First-principles data

WSi$_{2}$ (tungsten silicide) (I4/mmm), C11b structure, in compression along [001], other stresses relaxed / r2SCAN meta-GGA (remark: past the first instability in r2SCAN) / relative volume change at 30% compressive strain -14.0 %
LiNbO$_{3}$ (lithium metaniobate) (R3c), LiNbO3-type structure, in shear on (11-20) along [1-100], other stresses relaxed / r2SCAN meta-GGA / relative volume change at 17.5% shear strain 2.7 % / relative volume change at 19.2% shear strain 3.7 % / relative volume change at 21% shear strain 6.3 %
AlN (aluminium nitride) (P6$_{3}$mc), ordered alloy formed by replacing 1 out of every 8 Al atoms with Sn, wurtzite structure, neutral Al7SnN8 cell of symmetry P3m1, in shear on (10-10) along [-12-10], other stresses relaxed / r2SCAN meta-GGA (remark: run without spin, though a magnetic state lies lower at the highest stress) / relative volume change at 17.5% shear strain -1.2 % / relative volume change at 21% shear strain -1.7 % / relative volume change at 24.5% shear strain -2.3 % / relative volume change at 26.2% shear strain -2.8 % / relative volume change at 28% shear strain -3.3 %
RuAl (ruthenium monoaluminide) (Pm$\bar{3}$m), in tension along [110], other stresses relaxed / r2SCAN meta-GGA (remark: run without spin, though a magnetic state lies lower at the highest stress; past the first instability in r2SCAN) / volume change at 17.5% tensile strain 10.6 % / volume change at 20% tensile strain 12.5 % / volume change at 22.5% tensile strain 14.3 % / volume change at 25% tensile strain 16.2 % / volume change at 27.5% tensile strain 18.0 % / volume change at 30% tensile strain 19.9 %
BaTiO3 (P4mm), tetragonal perovskite structure, in tension along [001], other stresses relaxed / r2SCAN meta-GGA (remark: in r2SCAN the structure is unstable, or nearly so, even before it's strained) / volume change at 1% tensile strain 0.6 % / volume change at 2.5% tensile strain 1.4 % / volume change at 5% tensile strain 2.9 % / volume change at 7.5% tensile strain 4.4 % / volume change at 8.1% tensile strain 4.7 % / volume change at 8.8% tensile strain 5.1 %
C (carbon) (Fd$\bar{3}$m), under a constant hydrostatic pressure of 4 GPa, in shear on (111) along [11-2], other stresses relaxed, stress and strain counted from the hydrostatic state / r2SCAN meta-GGA / relative volume change at 1.4% shear strain 0.0 % / relative volume change at 3.5% shear strain 0.0 % / relative volume change at 7% shear strain 0.1 % / relative volume change at 10.5% shear strain 0.3 % / relative volume change at 14% shear strain 0.5 % / relative volume change at 17.5% shear strain 0.7 %
CoSi2 (Fm-3m), fluorite-type structure, in biaxial tension in (100), equal strains in the plane, free along its normal / r2SCAN meta-GGA (remark: past the first instability in r2SCAN) / volume strain ε$_{V}$ at 14% in-plane biaxial strain 18.0 % / volume strain ε$_{V}$ at 16% in-plane biaxial strain 21.3 % / volume strain ε$_{V}$ at 18% in-plane biaxial strain 24.8 % / volume strain ε$_{V}$ at 20% in-plane biaxial strain 28.3 % / volume strain ε$_{V}$ at 22% in-plane biaxial strain 32.1 % / volume strain ε$_{V}$ at 24% in-plane biaxial strain 35.8 %
Nb (columbium) (Im$\bar{3}$m), in shear on (001) along [100], other stresses relaxed / r2SCAN meta-GGA (remark: the structure may change to another form before the highest stress) / relative volume change at 4.4% shear strain 0.0 % / relative volume change at 5.2% shear strain 0.0 % / relative volume change at 6.1% shear strain 0.0 % / relative volume change at 7% shear strain 0.0 % / relative volume change at 10.5% shear strain 0.2 % / relative volume change at 14% shear strain 0.4 %